Formula	Case	Theory	Mean Bader charge on Nb atoms [e]	Mean Bader charge on Hf atoms [e]	Mean Bader charge on Ba atoms [e]	Mean Bader charge on O atoms [e]
Ba/Nb-codoped HfO2 in the antipolar Pbca phase, 3.12 cation% Ba and 6.25 cation% Nb	fully relaxed, single Hf29Nb2BaO64 SQS	r²SCAN+rVV10	2.88	2.73	1.54	-1.35